## yttrium gold aluminum silicide YAu2Al4Si (P4/nmm), substitutional In on the Au site (In_Au) (5-fold site), 1-in-8 replacement
HSE12 results
density of states within about 0.4 eV of the Fermi energy: 0.152 states/eV per atom

## FeTa2O6 (C2/m)
r²SCAN+rVV10 results
calculated bandgap: 0.91 eV

## Y4PdGa12 intermetallic (Im-3m), neutral vacant Y site (Va_Y), supercell size: 34 atoms
r²SCAN+D3(BJ)-ATM results
density of states within about 0.4 eV of the Fermi energy: 0.310 states/eV per atom

## Mn12Si3Ge (Pm-3m)
r²SCAN+rVV10 results
remark: doubtful: the cell isn't fully relaxed
calculated bandgap: 0.00 eV

## strontium iridium tin antimonide Sr2Ir4SnSb3 (P-4m2), neutral Sb-on-Ir antisite defect (Sb_Ir) (site 3 of 3), 30-atom host supercell, chemical potentials taken from the elemental phases
HSE06 results
remark: doubtful: it includes the strain energy of another functional's geometry
defect formation energy: 1.79 eV

## ordered Hg0.4Zn0.6Se (Cm)
HSE06 results
calculated largest gap near E_F: 0.700 eV
calculated energy separation between the highest filled and lowest empty states: 0.700 eV

## CoCl3 (C2/m)
PBEsol0 results
calculated largest gap near E_F: 4.001 eV
calculated energy separation between the highest filled and lowest empty states: 4.001 eV

## magnesium vanadium oxide MgV2O6 (C2/m), substitutional Zn on the vanadium site (Zn_V), 1-in-6 replacement
LDA+U results
remark: doubtful: the run may have ended in a false, metastable or unconverged electronic or spin state
M_tot per cell: 1 Bohr magnetons
max. atomic spin moment m_s: 0.500 Bohr magnetons

## beryllium cadmium zinc sulfide BeCd2ZnS4 (R3m), (11-20)-oriented surface, film 5.8 angstroms in thickness
HSE06 results
nearest-neighbor distance averaged over all atoms: 2.275 angstrom
geometric slab thickness excluding atomic radii: 4.519 angstrom
shortest interatomic distance d_min: 2.015 angstrom

## InAuNiSn intermetallic (C2/m)
PBEsol results
minimum optical phonon frequency ω_min at the Γ point (imaginary modes negative): 57.82 cm-1

## Sr3In7Ga4 intermetallic (P-1)
PBEsol results
density of states within about 0.4 eV of the Fermi energy: 0.353 states/eV per atom

## plutonium telluride PuTe2 (P4/nmm), neutral vacant Pu site (Va_Pu), supercell size: 24 atoms
HSE06 results
M_tot per cell: 34.32 Bohr magnetons
max. atomic spin moment m_s: 5.019 Bohr magnetons

## Ti3W4 intermetallic (R-3m), (0001)-oriented surface, film 6.3 angstroms in thickness
HSE06 results
density of states within about 0.2 eV of the Fermi energy: 0.932 states/eV per atom

## Hf4Ru5Sn intermetallic (P4/mmm), (101)-oriented surface, film 9.5 angstroms in thickness
PBEsol results
work function: 3.75 eV

## calcium magnesium phosphide CaMg5P4 (P-3m1), (11-20)-oriented surface, film 4.2 angstroms in thickness
BEEF-vdW results
surface energy γ: 0.85 J/m²

## Sr5RhAg2 (P-1), Au substituting for Rh, 1 in 4
PBEsol results
density of states within about 0.4 eV of the Fermi energy: 0.624 states/eV per atom

## Ti6CoIn2 intermetallic (P-62m), substitutional Pb on the In site (Pb_In), 1-in-6 replacement
r2SCAN results
a: 7.588 angstrom
c-axis lattice parameter: 3.178 angstrom
mean dopant–neighbour distance over the 11 closest atoms: 2.973 angstrom
relative variation of the volume per atom: 0.427 %

## CaMgZn2Se4 (Amm2)
PBEsol results
remark: doubtful: the cell and its end members may not have kept one structure
formation energy referenced to the Cmmm phases of MgZnSe2 and CaZnSe2: 12.48 meV/atom

## Y5Pt2Ag intermetallic (Fmmm)
OFR2 results
density of states within about 0.4 eV of the Fermi energy: 1.002 states/eV per atom

## nickel selenide Ni2Se3 (R-3c), (0001)-oriented surface, film 13.0 angstroms in thickness
vdW-DF3-opt1 results
work function: 5.29 eV

## KCrC4H4O10 (C2/m), neutral vacant O site (Va_O) (site 1 of 3), 40-atom host supercell, chemical potentials taken from the elemental phases
PBEsol results
defect formation energy: 4.08 eV

## Rh3Cu intermetallic (R-3m), (11-20)-oriented surface, film 8.0 angstroms in thickness
BEEF-vdW results
remark: doubtful: it includes the strain energy of another functional's geometry
surface energy γ: 2.18 J/m²

## Y2PtAl6Ge4 (R-3m)
r²SCAN+SOC results
density of states within about 0.4 eV of the Fermi energy: 0.215 states/eV per atom

## zirconium titanium chromium nitride Zr2Ti2CrN5 (R3m), neutral vacant Ti site (Va_Ti) (site 1 of 2), supercell size: 40 atoms
PBEsol+DMFT results
maximum dynamically screened moment of a d shell in the paramagnetic state: 2.559 Bohr magnetons
largest instantaneous d-shell magnetic moment: 2.865 Bohr magnetons